Computed values

## OH-terminated α-cristobalite SiO2(101) with 4.9 OH nm⁻² as single silanols, reaction Sn-O-H* + GaMe3 → Sn-O-GaMe2* + CH4 (next cycle's ligand exchange; following O-H* + SnCl4 → O-SnCl3* + HCl and then O-SnCl3* + H2O → O-SnCl2(OH)* + HCl and then O-SnCl2(OH)* + H2O → O-SnCl(OH)2* + HCl and then O-SnCl(OH)2* + H2O → O-Sn(OH)3* + HCl; the grafted Sn is bonded to one O and one OH of the surface), cell area 1.63 nm²
HSE06-D3(BJ)//r2SCAN+rVV10 results
remark: the starting surface has a lower form
position of the reacted slab's lowest empty electronic state relative to E_vac after release of any product gas: -2.54 eV

## Ge(111), with one H on each top Ge atom, etch step (*Ge)GeH2F + HF(g) → *GeH + GeH2F2(g) (HF breaking the last Ge-Ge back bond), 1.25 nm² cell
HSE06-D3(BJ)//r2SCAN+rVV10 results
remark: its k-points omit Γ, so the gap may be too wide
bottom of the slab's unoccupied states relative to vacuum at the end of the step, with any evolved gas removed: -3.05 eV